We ran r2SCAN+rVV10 on BaSrAuAl (space group R3m) and found that its L* is 81, its a* coordinate in CIELAB color space is 0.00, its yellowness (b*) is 2 and its CIELAB chroma is 3.
When SrAu2Zn4 (space group P42/mnm) is calculated with r2SCAN, the L* is 85, the a* coordinate in CIELAB color space is 0.00, the yellowness (b*) is 2 and the CIELAB chroma is 2.
When ThCr2Si2-type Ir₂HoSi₂ is calculated with r2SCAN, the L* is 74, the a* coordinate in CIELAB color space is 5, the yellowness (b*) is 4 and the CIELAB chroma is 6.
When Y₃SbSe₂ (space group P3̄m1, #164) is calculated with r2SCAN+rVV10, the L* is 57, the a* coordinate in CIELAB color space is -1, the yellowness (b*) is 0.00 and the CIELAB chroma is 1.
We ran r2SCAN on Hf₂ZnAl₂ intermetallic (space group C2/m, #12) and found that its L* is 76, its a* coordinate in CIELAB color space is -1, its yellowness (b*) is 6 and its CIELAB chroma is 6.
We ran r2SCAN on TiHf₃As₂P₂ (space group P3m1, #156) and found that its L* is 74, its a* coordinate in CIELAB color space is 1, its yellowness (b*) is 3 and its CIELAB chroma is 3.
When SrAg5Ga7 (space group Imm2) is calculated with r2SCAN, the L* is 87, the a* coordinate in CIELAB color space is 0.00, the yellowness (b*) is 1 and the CIELAB chroma is 1.
When CaPtAl₂ intermetallic (space group Cmcm, #63) is calculated with r2SCAN, the L* is 75, the a* coordinate in CIELAB color space is 5, the yellowness (b*) is 2 and the CIELAB chroma is 5.
When Nb₆RuAu intermetallic (space group Pm3̄, #200) is calculated with r2SCAN, the L* is 86, the a* coordinate in CIELAB color space is 0.00, the yellowness (b*) is 2 and the CIELAB chroma is 2.
We ran r2SCAN on Nb₃Mo₂Rh intermetallic (space group Cmmm, #65) and found that its L* is 85, its a* coordinate in CIELAB color space is 1, its yellowness (b*) is 6 and its CIELAB chroma is 6.
When Hf₆MnFe₅ intermetallic (space group Immm, #71) is calculated with r2SCAN, the L* is 77, the a* coordinate in CIELAB color space is 4, the yellowness (b*) is 0.00 and the CIELAB chroma is 4.
When Nb₈Zn intermetallic (space group I4/mmm, #139) is calculated with r2SCAN, the L* is 83, the a* coordinate in CIELAB color space is -1, the yellowness (b*) is 7 and the CIELAB chroma is 7.
When MgRh₆Ir intermetallic (space group Fm3̄m, #225) is calculated with r2SCAN, the L* is 92, the a* coordinate in CIELAB color space is -1, the yellowness (b*) is 5 and the CIELAB chroma is 5.
When BaMg₇Al₅ intermetallic (space group Imm2, #44) is calculated with r2SCAN, the L* is 90, the a* coordinate in CIELAB color space is 0.00, the yellowness (b*) is 0.00 and the CIELAB chroma is 0.00.
We ran r2SCAN on TiRh₃Zn₂ intermetallic (space group Cmmm, #65) and found that its L* is 76, its a* coordinate in CIELAB color space is 2, its yellowness (b*) is -3 and its CIELAB chroma is 3.
When SrPt2ZnGa (space group I-4m2) is calculated with r2SCAN, the L* is 77, the a* coordinate in CIELAB color space is 6, the yellowness (b*) is 2 and the CIELAB chroma is 6.
When WCrFeAl intermetallic (space group F4̄3m, #216) is calculated with r2SCAN, the L* is 80, the a* coordinate in CIELAB color space is 0.00, the yellowness (b*) is -1 and the CIELAB chroma is 1.
We ran r2SCAN on alpha-Ta₃P and found that its L* is 78, its a* coordinate in CIELAB color space is 0.00, its yellowness (b*) is 2 and its CIELAB chroma is 2.
We ran r2SCAN on the titanium iridium boride Ti₂Ir₆B (space group P4/mmm, #123) and found that its L* is 83, its a* coordinate in CIELAB color space is -2, its yellowness (b*) is -3 and its CIELAB chroma is 3.
When La₃Au₈Al₃ intermetallic (space group C2/m, #12) is calculated with r2SCAN, the L* is 79, the a* coordinate in CIELAB color space is 0.00, the yellowness (b*) is 3 and the CIELAB chroma is 3.
When the lanthanum nickel iodide La₂Ni₂I (space group P6̄m2, #187) is calculated with r2SCAN+rVV10, the L* is 71, the a* coordinate in CIELAB color space is 1, the yellowness (b*) is -1 and the CIELAB chroma is 2.
When SrPd₄Ga₈ intermetallic (space group I4/mmm, #139) is calculated with r2SCAN, the L* is 83, the a* coordinate in CIELAB color space is -2, the yellowness (b*) is 1 and the CIELAB chroma is 2.
When Hf₂ZrZn₃ intermetallic (space group P4/mmm, #123) is calculated with r2SCAN, the L* is 80, the a* coordinate in CIELAB color space is -2, the yellowness (b*) is 2 and the CIELAB chroma is 2.
When the yttrium bismuth selenide Y₄Bi₃Se (space group Cmmm, #65) is calculated with r2SCAN+rVV10, the L* is 68, the a* coordinate in CIELAB color space is 1, the yellowness (b*) is -1 and the CIELAB chroma is 2.